DFT results

compound  space group  case  functional  remark  total energy with respect to the P21-ordered phase [meV/atom]
SiGeO<sub>4</sub>  P1  P1 order with 50% unlike pairs  SCAN  doubtful: it includes the strain energy of another functional's geometry  -16.23